DFT results

compound & symmetry & system & theory & remark & result \\
\hline
In & I4/mmm & body-centred tetragonal structure, in shear on (011) along [11-1], other stresses relaxed & DFT-r2SCAN & in r2SCAN the structure is unstable, or nearly so, even before it's strained; so low a stress is rough, and there may be a later peak & true shear stress (at 1.4% shear strain) 0.06 GPa; true shear stress (at 2.4% shear strain) 0.10 GPa; true shear stress (at 3% shear strain) 0.11 GPa; true shear stress (at 3.5% shear strain) 0.12 GPa; true shear stress (at 3.9% shear strain) 0.12 GPa; true shear stress (at 4.4% shear strain) 0.13 GPa \\
molybdenum disulphide (MoS$_{2}$) & P6$_{3}$/mmc & 2H, (10-10)[-12-10] shear, all other stress components relaxed & optB88-vdW & - & true shear stress (at 1.4% shear strain) 1.10 GPa; true shear stress (at 3.5% shear strain) 2.71 GPa; true shear stress (at 7% shear strain) 5.21 GPa; true shear stress (at 10.5% shear strain) 7.32 GPa; true shear stress (at 14% shear strain) 8.88 GPa \\
gallium antimonide (GaSb) & F-43m & (110)[001] shear loading, all other σ$_{ij}$ = 0 & RPBE & - & true shear stress (at 1.4% shear strain) 0.48 GPa; true shear stress (at 3.5% shear strain) 1.22 GPa; true shear stress (at 7% shear strain) 2.39 GPa; true shear stress (at 10.5% shear strain) 3.49 GPa; true shear stress (at 14% shear strain) 4.48 GPa; true shear stress (at 17.5% shear strain) 5.42 GPa \\
dititanium nitride (Ti$_{2}$N) & P4$_{2}$/mnm & anti-rutile-type structure, in shear on (010) along [001], other stresses relaxed & DFT-PBEsol & - & true shear stress (at 18.4% shear strain) 21.1 GPa; true shear stress (at 18.8% shear strain) 20.9 GPa; true shear stress (at 19.2% shear strain) 19.9 GPa; true shear stress (at 21% shear strain) 19.5 GPa \\
zinc telluride (ZnTe) & F-43m & (111)[1-10] shear loading, all other σ$_{ij}$ = 0 & RPBE & - & true shear stress (at 21% shear strain) 2.92 GPa; true shear stress (at 24.5% shear strain) 3.19 GPa; true shear stress (at 28% shear strain) 3.40 GPa; true shear stress (at 31.5% shear strain) 3.55 GPa; true shear stress (at 35% shear strain) 3.66 GPa; true shear stress (at 38.5% shear strain) 3.72 GPa \\
gallium(III) oxide (Ga$_{2}$O$_{3}$) & R-3c & corundum lattice, sheared along [2-1-10] on the (0001) plane, remaining stresses kept at zero & DFT-r2SCAN & - & true shear stress (at 1.4% shear strain) 1.20 GPa; true shear stress (at 3.5% shear strain) 2.92 GPa; true shear stress (at 7% shear strain) 5.65 GPa; true shear stress (at 10.5% shear strain) 7.98 GPa; true shear stress (at 12.2% shear strain) 8.91 GPa; true shear stress (at 14% shear strain) 9.56 GPa \\
CuBe & Pm-3m & (110)[1-11] shear loading, all other σ$_{ij}$ = 0 & DFT-r2SCAN & - & true shear stress (at 17.5% shear strain) 4.86 GPa; true shear stress (at 19.2% shear strain) 5.17 GPa \\
germanium (Ge) & Fd-3m & ordered alloy with B substituting for 1 of 16 Ge atoms, cell formula Ge$_{15}$B, SG F-43m, charge 0, shear plane (111), shear direction [11-2], other σ$_{ij}$ = 0 & RPBE & - & true shear stress (at 1.4% shear strain) 0.47 GPa; true shear stress (at 3.5% shear strain) 1.19 GPa; true shear stress (at 7% shear strain) 2.26 GPa; true shear stress (at 10.5% shear strain) 3.26 GPa; true shear stress (at 14% shear strain) 4.14 GPa; true shear stress (at 17.5% shear strain) 4.83 GPa \\